Simulation summary

1. HfZr2WC4 [P63mc]: r2SCAN bulk elastic modulus 273 GPa
2. orthorhombic HfNiP [Pnma, No. 62]: r2SCAN rigidity modulus 97 GPa, Young modulus 251 GPa